Simulation summary

Compound & Space group & Method & Remark & Enthalpy of mixing ΔH_mix from the P2 end members Zn₂SeTe and Zn₂SeS [meV atom⁻¹] \\
\hline
Zn₆Se₃TeS₂ & P2 & HSEsol & doubtful: it includes the strain energy of another functional's geometry & 14.93 \\